First-principles data

When copper oxide (Cu2O3) [R-3c] is calculated with G0W0 from HSE06, the minimum direct quasiparticle gap within a single spin channel (G_0W_0, HSE06 starting point) is 2.38 eV, the CBM spin splitting ΔE_CBM (G₀W₀/HSE06) is 0.00 eV, the G0W0 quasiparticle band gap with an HSE06 starting point is 2.31 eV and the VBM spin splitting (G0W0, HSE06 starting point) is 0.00 eV.
We ran G0W0 from HSE06 on thortveitite-type Co2As2O7 and found that its minimum direct quasiparticle gap within a single spin channel (G_0W_0, HSE06 starting point) is 4.73 eV, its CBM spin splitting ΔE_CBM (G₀W₀/HSE06) is 0.00 eV, its G0W0 quasiparticle band gap with an HSE06 starting point is 4.73 eV and its VBM spin splitting (G0W0, HSE06 starting point) is 0.00 eV.
When strontium copper oxide (Sr2Cu3O5) [Immm] is calculated with G0W0 from HSE06, the minimum direct quasiparticle gap within a single spin channel (G_0W_0, HSE06 starting point) is 3.65 eV, the CBM spin splitting ΔE_CBM (G₀W₀/HSE06) is 0.00 eV, the G0W0 quasiparticle band gap with an HSE06 starting point is 3.22 eV and the VBM spin splitting (G0W0, HSE06 starting point) is 0.00 eV.
We ran G0W0 from HSE06 on zinc nickel oxide (ZnNi4O8) [R-3m] and found that its minimum direct quasiparticle gap within a single spin channel (G_0W_0, HSE06 starting point) is 1.65 eV, its CBM spin splitting ΔE_CBM (G₀W₀/HSE06) is 0.00 eV, its G0W0 quasiparticle band gap with an HSE06 starting point is 1.64 eV and its VBM spin splitting (G0W0, HSE06 starting point) is 0.00 eV.